Simulation summary

At the r²SCAN level, GaZnInO4 in R3m, #160 shows an enthalpy of formation of -1.88 eV per atom.

At the optB88-vdW level, TaSi4C5 in P3m1, #156 (remark: doubtful: it includes the strain energy of another functional's geometry) shows an enthalpy of formation of -0.16 eV per atom.

According to MACE-MPA-0 (machine-learned potential), Pb3CdTe4 in I4/mmm, #139 has an enthalpy of formation of -0.38 eV per atom.

According to PBE, SiO2 in Cm, #8 has an enthalpy of formation of -2.80 eV per atom. When SiO2 (phase not stated) is measured, the formation enthalpy is -910.9 kJ/mol (298 K).

According to PBEsol, VZr2TaSi4 in Pmm2, #25 has an enthalpy of formation of -0.42 eV per atom.

At the rev-vdW-DF2 level, ZrPdTe4 in P-3m1 shows an enthalpy of formation of -0.58 eV per atom.

According to AM05, a nanosheet of CuC2N2Se2 has an enthalpy of formation of 0.48 eV per atom.

At the PBEsol level, InGa2AlSb4 in Pmm2, #25 shows an enthalpy of formation of -0.10 eV per atom.